[DFT-r2SCAN] Sc4IrPd3 (space group P4/mmm), Ag substituting for Pd (14-fold site), 1 in 12 (remark: doubtful): substitutional energy = 1.42 eV
[WC] Ge₂Si₃C₃ (space group Amm2, No. 38): DOS within ~0.4 eV of EF = 0.118 states/eV per atom
[MACE-MPA-0 (machine-learned potential)] AgCu₂ (space group I4/mmm, No. 139), (101) surface, thickness t = 10.6 Å: surface energy per unit area = 1.06 J m-2
[r2SCAN+SOC] Ag2AuNTe4 (space group P-421m): formation energy per atom = 0.35 eV/atom
[SCAN+rVV10] BaSr₂Zn (space group P4mm, No. 99), (110) surface, thickness t = 11.4 Å: theoretical band-gap energy = 0.00 eV
[DFT (LDA)] Ir₄Rh₄Ni (space group I4/mmm, No. 139), (110) surface, thickness t = 11.3 Å: DOS within ~0.2 eV of EF = 1.340 states/eV per atom
[DFT-r2SCAN] K₂Mo₃As₃ (space group P6̄m2, No. 187), point defect Ta_Mo (site 2 of 2), 1 out of 12: a = 10.25 Å, lattice parameter c = 4.456 Å, ⟨dNN⟩ (dopant site, 10-fold coordination) = 2.777 Å, ΔV/V (per-atom volumes) = 1.209 %
[r2SCAN+SOC] TiAuAl (space group F4̄3m, No. 216) (remark: doubtful: it includes the strain energy of another functional's geometry): formation energy per atom = -0.57 eV/atom
[DFT-PBEsol] LaRhGe2 (space group Cmcm), (001) surface, 8.7 Å film: DOS within ~0.2 eV of EF = 0.659 states/eV per atom
[rSCAN] ordered Mg₀.₂₅Cd₀.₅Hg₀.₂₅S (space group P3m1, No. 156), neutral point defect V_Mg, 32 atoms per supercell, pure elements as reference (remark: doubtful: it includes the strain energy of another functional's geometry): defect formation enthalpy ΔHf = 6.16 eV
[DFT-r2SCAN] BaSrZnP₂ (space group Cmc2₁, No. 36), (110) surface, thickness t = 8.2 Å: conduction band minimum below the vacuum level = 1.38 eV
[DFT (LDA)] ordered Ga₀.₅Al₀.₅As₀.₅Sb₀.₅ (space group Cm, No. 8), (010) surface, thickness t = 8.0 Å (remark: doubtful: it includes the strain energy of another functional's geometry): surface energy per unit area = 0.60 J m-2
[N12] IrRuPtNiSi4 (space group Ima2): V/N = 13.0 Å^3/atom
[rev-vdW-DF2] Cu₂Al₅ (space group R3̄m, No. 166), neutral point defect Al_Cu, supercell size: 49 atoms: DOS within ~0.4 eV of EF = 0.347 states/eV per atom
[DFT-PBEsol] Hf₃CoGe₂ (space group Pnma, No. 62) (remark: without LO-TO splitting): highest phonon wavenumber at q = 0 (without LO–TO splitting) = 301 1/cm
[DFT-PBEsol] Cu2Sb-type MnAlGe, point defect Sn_Ge, x_Sn = 25%: a = 3.912 Å, lattice parameter c = 5.880 Å, ⟨dNN⟩ (dopant site, 9-fold coordination) = 2.690 Å, ΔV/V (per-atom volumes) = 4.306 %